DFT results

We ran r2SCAN+rVV10 on a full inhibitor layer of hexafluoroacetylacetone (enol) (bound by Hhfac + OH* → C5HO2F6* + H2O) on amorphous Al$_{2}$O$_{3}$ with 7.2×10¹⁴ OH/cm² (supercell area 1.11 nm², surface density 2.7 molecules per nm²) (remark: one patch of a glass that a learned potential made; the slab has a lower form) and found that its mean oxygen-aluminum bond length to the surface is 1.84 Å, its mean Q$_{Bader}$ of a molecule's largest adsorbed fragment is -0.90 e and its change in surface dipole moment per simulation cell from the uninhibited surface (positive when its positive end faces outward) is -0.45 e Å.